crystal, theory, remark, migration barrier of the pair of substitutional Ru and a vacancy on Mo sites (along [1-10]) [eV], migration barrier of the pair of substitutional Ru and a vacancy on Mo sites (along [22-1]) [eV], migration barrier of the Ru interstitial or interstitialcy (along [1-10]) [eV], migration barrier of the Ru interstitial or interstitialcy (along [22-1]) [eV]
Ru diffusion along the Σ9 (114)[1-10] symmetric tilt grain boundary in bcc Mo, r²SCAN, this method missed its lab check, 1.34, 1.80, 1.20, 2.13